With r²SCAN, we obtain for Co at the Rh(111)/TaN(0001) coincidence interface with N-terminated WC-type TaN (solute coverage 1 atom per 1.00 nm², 16:13 coincidence cell, 13.9° rotation, TaN strained 1.5% and 1.5%) (remark: not checked against measurements; an idealized interface, with no sites tried inside the TaN; the host has moments that may be an artifact; the fracture surfaces are metastable) a ΔE_seg (free surface) for a solute moving from a bulk Rh substitutional site onto the TaN fracture surface, negative if bound of -0.25 eV.